Calculated properties

Compound & Space group & Case & measured & Functional & Remark & Result \\
\hline
gallium aluminum antimonide (GaAlSb₂) & No. 115 & tungsten at an interstitial site, ordered alloy & - & r2SCAN+rVV10 with HSE06 band edges & a lower state may be missing; spin-orbit coupling matters here, and is left out; less sure for a partly filled d or f shell & donor level (+/0) above E_v 0.52 eV; donor ionization energy (+/0) 0.58 eV \\
hexagonal lanthanum(III) oxide & No. 164 & hydrogen at an interstitial site next to lanthanum-site hafnium, lowest-energy structure taken separately for each charge & - & r²SCAN & not checked against measurements & transition level (2+/0) above E_v 2.60 eV; dε(+2/0)/dP, referenced to the VBM -8 meV/GPa; pressure derivative of the (+2/0) level depth below the conduction-band minimum 10 meV/GPa \\
argutite (germanium oxide) & - & oxygen-site boron & - & G0W0 from r2SCAN + r2SCAN relaxation energies & an unsure finite-size correction; the host's gap may be too narrow; the carriers probably lie mostly on the host's atoms; not converged with the cell's size; not checked against measurements & transition level (5+/3+) above E_v 1.92 eV \\
wurtzite gallium(III) nitride & No. 186 & gallium-site lithium next to gallium-site aluminum, total magnetic moment 1 μB for q = -1 and 0 μB for q = -2 & - & DD-r2SCAN & - & double acceptor level (-/2-) above E_v 1.45 eV; double acceptor level (-/2-) below E_c 2.24 eV \\
fluorite calcium fluoride & - & calcium vacancy, total magnetic moment 0 μB for q = 0 and 1 μB for q = -1 & - & r²SCAN & this method missed its lab check & acceptor ionization energy (0/-) 0.53 eV; acceptor level (0/-) below E_c 7.50 eV \\
zircon (ZrSiO₄) & - & oxygen-site selenium & - & G0W0 from r2SCAN + r2SCAN relaxation energies & an unsure finite-size correction; the host's gap may be too narrow; not converged with the cell's size; not checked against measurements & transition level (4+/3+) above E_v 2.31 eV \\
monoclinic gallia & - & oxygen vacancy next to oxygen-site nitrogen, at O sites with 4 Ga neighbors (average 2.01 Å) and 3 Ga neighbors (average 1.87 Å), spin moment 1 μB in the 0 charge state and 0 μB in the -1 charge state, with the 0 charge state in a metastable structure & - & r²SCAN & one charge is never the lowest (negative U); this method missed its lab check & acceptor ionization energy (0/-) 1.44 eV; acceptor level (0/-) below E_c 1.58 eV \\
anatase TiO2 & I41/amd & Mg on Ti's site, net spin 2 μB at charge +2 and 1 μB at charge +1 & - & HISS & the same atoms are lower as another defect; the host itself traps this carrier about as well; this method missed its lab check & double donor level (2+/+) above E_v 1.13 eV; double donor level (2+/+) below E_c 3.34 eV \\
zinc-blende aluminium phosphide & - & phosphorus-site boron & - & HSE & a charge may not be stable & donor level (+/0) above E_v 0.11 eV; donor ionization energy (+/0) 2.18 eV \\
ScAl7N8 & Cm & Gd on Sc's site, an ordered alloy & - & HSE & the host's gap may be too narrow; 4f levels left out & donor level (+/0) above E_v 0.58 eV; donor ionization energy (+/0) 4.76 eV \\
stibnite antimony(III) sulfide & No. 62 & gold at an interstitial site & - & G0W0 from r2SCAN + r2SCAN+rVV10 relaxation energies & a lower state may be missing; spin-orbit coupling matters here, and is left out; less sure for a partly filled d or f shell; a charge may not be stable; not converged with the cell's size; not checked against measurements & transition level (3+/+) above E_v 0.13 eV \\
HZO & No. 7 & hafnium-site rhodium, total magnetic moment 1 μB for q = 0 and 0 μB for q = -1 & - & DD-r2SCAN & - & acceptor ionization energy (0/-) 2.25 eV; acceptor level (0/-) below E_c 4.08 eV \\
in-layer B interstitial in free-standing InSe monolayer & - & - & - & HSE & the same atoms are lower as another defect; such values missed their lab check & donor level (+/0) above E_v 1.39 eV; donor ionization energy (+/0) 0.88 eV; CTL (+1/0) w.r.t. vacuum -5.05 eV; acceptor ionization energy (0/-) 1.74 eV; acceptor level (0/-) below E_c 0.52 eV; CTL (0/-1) w.r.t. vacuum -4.69 eV \\
wurtzite ZnO & P63mc & Au on Zn's site, in its lowest form at each charge & ZnO (P63mc): defect level above the valence band 450 meV, or 0.45 eV (for Au, acceptor, approximate) & HSE & not checked against measurements & acceptor ionization energy (0/-) 1.54 eV; dε(0/-1)/dP, referenced to the VBM 13 meV/GPa; pressure derivative of the (0/-1) level depth below the conduction-band minimum 4 meV/GPa \\
rhombohedral YOF & R-3m & interstitial Cr & - & r2SCAN with HSE06 band edges & a lower state may be missing; less sure for a partly filled d or f shell; the host's gap may be too narrow & double donor level (2+/+) above E_v 4.34 eV; double donor level (2+/+) below E_c 2.30 eV; donor level (+/0) above E_v 5.58 eV; donor ionization energy (+/0) 1.05 eV \\
interstitial Ti inside the layer in free-standing monolayer TiS3 & - & - & - & HSE & depends on the cell's size; the same atoms are lower as another defect; a charge is only barely stable; such values missed their lab check & double donor level (2+/+) above E_v 0.14 eV; double donor level (2+/+) below E_c 0.96 eV; CTL (+2/+1) w.r.t. vacuum -5.63 eV \\
diamond-cubic germanium & No. 227 & gallium-vacancy complex, lowest-energy structure taken separately for each charge & - & DD-r2SCAN & the spin is unsure & double acceptor level (-/2-) above E_v 0.40 eV; dε(-1/-2)/dP, referenced to the VBM -5 meV/GPa; pressure derivative of the (-1/-2) level depth below the conduction-band minimum 53 meV/GPa \\
Ni atom dissolved interstitially in amorphous Si₂N₂O & - & mean over the most stable site of each cell & - & PBEsol on r2SCAN geometries & not checked against measurements; a learned potential made the glass; the guest binds to a flaw of the glass in some cells & donor level (+/0) above E_v 0.61 eV; acceptor ionization energy (0/-) 2.52 eV \\
As_ad on free-standing ML 2H-WS₂ & - & - & - & r2SCAN+rVV10 & such values missed their lab check & donor level (+/0) above E_v 0.39 eV; donor ionization energy (+/0) 1.59 eV; CTL (+1/0) w.r.t. vacuum -5.57 eV; acceptor ionization energy (0/-) 1.89 eV; acceptor level (0/-) below E_c 0.08 eV; CTL (0/-1) w.r.t. vacuum -4.06 eV \\
diamond (carbon) & - & substitutional vanadium, total magnetic moment 0 μB for q = +1 and 1 μB for q = 0 & - & DD-r2SCAN & - & donor level (+/0) above E_v 1.39 eV; donor ionization energy (+/0) 4.20 eV \\
β-silicon nitride & - & silicon-site magnesium next to silicon-site carbon, lowest-energy structure taken separately for each charge & - & r²SCAN & not checked against measurements & double acceptor level (-/2-) above E_v 1.66 eV; dε(-1/-2)/dP, referenced to the VBM 3 meV/GPa; pressure derivative of the (-1/-2) level depth below the conduction-band minimum 12 meV/GPa \\
sapphire (aluminium oxide) & - & aluminum-site platinum, total magnetic moment 2 μB for q = -1 and 1 μB for q = -2 & - & HISS & one charge is never the lowest (negative U); this method missed its lab check & double acceptor level (-/2-) above E_v 6.85 eV; double acceptor level (-/2-) below E_c 2.60 eV \\
zinc-blende indium(III) phosphide & - & indium on the phosphorus site, total magnetic moment 2 μB for q = 0 and 1 μB for q = -1 & - & r²SCAN & this method missed its lab check & acceptor ionization energy (0/-) 0.78 eV; acceptor level (0/-) below E_c 0.25 eV \\
magnesium zinc selenide (MgZn₃Se₄) & No. 215 & selenium-site germanium, ordered alloy & - & HSE & the host's gap may be too narrow & donor level (+/0) above E_v 0.87 eV; donor ionization energy (+/0) 1.77 eV; acceptor ionization energy (0/-) 1.54 eV; acceptor level (0/-) below E_c 1.09 eV \\
monoclinic HfO2 & P21/c & La on Hf's site next to Ta on Hf's site, in its lowest form at each charge & - & HSE & not checked against measurements & acceptor ionization energy (0/-) 4.77 eV; dε(0/-1)/dP, referenced to the VBM 11 meV/GPa; pressure derivative of the (0/-1) level depth below the conduction-band minimum -10 meV/GPa \\
wurtzite aluminum nitride & - & aluminum-site magnesium next to nitrogen-site carbon, lowest-energy structure taken separately for each charge & - & r²SCAN & the spin is unsure; not checked against measurements & acceptor ionization energy (0/-) 0.80 eV; dε(0/-1)/dP, referenced to the VBM 0 meV/GPa; pressure derivative of the (0/-1) level depth below the conduction-band minimum 42 meV/GPa \\
an extra Mo atom in amorphous SrTiO3 & - & mean over cells' lowest sites & - & r2SCAN+rVV10 on r2SCAN geometries & not checked against measurements; a learned potential made the glass & transition level (6+/5+) above E_v 1.05 eV; transition level (5+/4+) above E_v 1.60 eV; transition level (4+/3+) above E_v 2.12 eV; transition level (3+/0) above E_v 2.86 eV \\
c-silicon & - & carbon at an interstitial site next to substitutional zinc, spin-polarized, total moment 0 μB at charge state 0 and 1 μB at charge state -1, not the lowest-energy structure but a metastable one at charge state -1 & - & DD-r2SCAN & it has rearranged away from the named sites; the same atoms are lower as another defect & acceptor ionization energy (0/-) 1.13 eV; acceptor level (0/-) below E_c 0.02 eV \\
α-quartz silicon dioxide & - & oxygen vacancy next to oxygen-site fluorine, spin-polarized, total moment 0 μB at charge state +3 and 1 μB at charge state +2, not the lowest-energy structure but a metastable one at charge state +3 & - & r²SCAN & one charge is never the lowest (negative U); the pair isn't bound at some charges; an unsure charge correction; this method missed its lab check & triple donor level (3+/2+) above E_v 0.14 eV; triple donor level (3+/2+) below E_c 6.47 eV \\
BiSbTe₃ & No. 10 & antimony-site titanium, ordered alloy & - & G0W0 from r2SCAN + r2SCAN+rVV10 relaxation energies & an unsure finite-size correction; spin-orbit coupling matters here, and is left out; less sure for a partly filled d or f shell; not converged with the cell's size; not checked against measurements & donor level (+/0) above E_v 0.52 eV \\
Al₄AsSb₃ & No. 215 & palladium at an interstitial site, ordered alloy & - & HSE & a lower state may be missing; spin-orbit coupling matters here, and is left out; less sure for a partly filled d or f shell; a charge may not be stable; this method missed its lab check & donor level (+/0) above E_v 0.11 eV; donor ionization energy (+/0) 1.31 eV \\
cassiterite (stannic oxide) & - & tin-site cobalt, total magnetic moment 2 μB for q = +1 and 1 μB for q = 0 & - & DD-r2SCAN & the spin is unsure & donor level (+/0) above E_v 0.52 eV; donor ionization energy (+/0) 3.46 eV \\